Calculated properties

1. theta-Al2O3 (C2/m), vacancy of O, charge -1, spin 1/2, on the O site with 3 Al at a mean 1.79 Å, about Cs symmetry, nucleus: Al with 3 O at 1.81 to 1.88 Å and 1 Al at 2.46 Å, 3.04 Å from the atom with the most spin, mean of 2 alike: PBEsol on HSE06 geometries e²qQ/h of ²⁷Al -12.4 MHz, Voronoi spin population of the atom 0.160 electrons